Simulation summary

pristine copper (111) substrate, surface Cu atom (bonded to 9 Cu, and to Cl of the adsorbate; level with the adsorbate-free surface's top heavy atom; one of 2 alike) beside intact adsorbed CCl4, coverage 1.14 per nm² / r2SCAN+rVV10 (remark: at best metastable, as a reacted form is lower) / smallest bonded Cu–Cu distance: 2.50 angstrom / largest bonded Cu–Cu distance: 2.55 angstrom / distance from surface Cu to the bonded Cl atom of the adsorbate: 2.64 angstrom